Mg3BeB16 [Pm] by r2SCAN+rVV10 => magnetic moment 0.0 μ_B/atom
Ta$_{2}$WC$_{3}$(01$\bar{1}$2) surface [R$\bar{3}$m] by r2SCAN => specific surface energy 2.4 J/m^2
Mn$_{2}$FeV$_{3}$O$_{8}$ [R3m] by BEEF-vdW => largest local moment 3.81 μB, μ_0M_s 0.07 T, absolute value of the spin polarization at E$_{F}$ 100 %, energetic preference for ferromagnetism over the lowest-lying alternative ordering -19 meV per magnetic atom
Mg$_{8}$Hg$_{3}$Al$_{2}$Se$_{12}$S$_{2}$ [P$\bar{4}$m2] by r2SCAN+rVV10 => formation energy from the elements -1.1 eV atom⁻¹